First-principles data

Task: estimate the r2SCAN+rVV10 result for the (101̄) surface plane of BiScSe₃ (space group P2₁/m) (outermost layer Se, subsurface Se and Sc).
Answer: surface energy 0.38 J/m²

Task: estimate the r2SCAN+rVV10 result for the (10-11) surface of Ba3V2Se8 (space group R-3m) (ending in half a plane of Ba over BaSe).
Answer: surface energy 0.38 J/m²